When TaZrO₄ (space group C2/m, monoclinic) is calculated with G₀W₀@r2SCAN, the theoretical G0W0 band gap used for the impact ionization rates is 1.53 eV and the G_0W_0 lifetime τe at E − E_CBM = 15 eV is 1.01 fs.
We ran G₀W₀@r2SCAN on CdClF (space group P4/nmm) and found that its theoretical G0W0 band gap used for the impact ionization rates is 4.69 eV, its fast impact ionisation onset E_onset for holes (G₀W₀) is 13.6 eV and its G_0W_0 lifetime τe at E − E_CBM = 15 eV is 1.54 fs.
When zinc-blende GaAs (space group F-43m) is calculated with G₀W₀@r2SCAN, the theoretical G0W0 band gap used for the impact ionization rates is 1.57 eV, the fast impact ionisation onset E_onset for holes (G₀W₀) is 5.5 eV and the G_0W_0 lifetime τe at E − E_CBM = 15 eV is 0.55 fs. Experiment gives it a band gap of 1.42 eV (zincblende, 298 K).
When OsBi₁₂O₂₀ (space group I23, cubic) is calculated with G₀W₀@r2SCAN, the theoretical G0W0 band gap used for the impact ionization rates is 1.21 eV, the fast impact ionisation onset E_onset for holes (G₀W₀) is 4.9 eV and the G_0W_0 lifetime τe at E − E_CBM = 15 eV is 0.73 fs.